Computed values

Ag2O3 (Fdd2) by HSE06 → computed least direct gap 2.12 eV, computed band gap with spin-orbit coupling 1.91 eV, density 6.90 g/cm³, energy above competing phases 318 meV/atom; vs lab value: density 7.084 g/cm³
ScBiS$_3$ (P2$_1$/m) by r²SCAN+D4 → formation energy -1.28 eV/atom
SrCoAl4 (Pmma) by revTPSS → volume 18.4 Å³/atom
α-Ga2O3 (R-3c) by perturbation theory (r²SCAN) → electronic permittivity, as AMSET was given it 4.0
Ni$_2$Co$_3$Y (Cmmm) by r²SCAN, with independent particles → film's extinction coefficient k at 365 nm 2.92, film's refractive index n at 365 nm 1.79
Co$_2$YGe$_2$ (I4/mmm) by r²SCAN+rVV10, from the optical spectrum → plasma energy of the free electrons 3.58 eV
Cs3PdF5 (P4/mbm) by r²SCAN+rVV10 → shear modulus 9 GPa, Young's modulus 25 GPa
GaCdCuS$_3$ (C222$_1$), (101) facet by r2SCAN → ionization energy 5.48 eV
orthorhombic HfCaO$_3$ (Pnma), gap: HSE06 by the Bethe-Salpeter equation (on r²SCAN's bands, from HSE06's gap) → photon energy of the first bright exciton (counted from HSE06's gap) 5.59 eV
YB$_6$ (Pm-3m), (111) facet by r2SCAN → work function 4.17 eV; vs lab value: YB6 (Pm-3m): work function 2.22 eV (extrapolated to 0 K; increases linearly with temperature, thermionic emission)
Nb$_3$Se$_4$ (P6$_3$/m) by r²SCAN+D4 → ratio of the second-greatest to the greatest of the three principal plasma energies 0.20, share of sunlight that a flat surface absorbs 60 %
MoCu$_2$O$_5$ (C2/m) by Boltzmann equation in r²SCAN+U → share of the lattice thermal conductivity that is tunnelling between modes at 300 K by the Boltzmann equation in r2SCAN+U 23.09 %, mean width of the phonons, as a share of their frequency, in r2SCAN+U at 300 K 5.1 %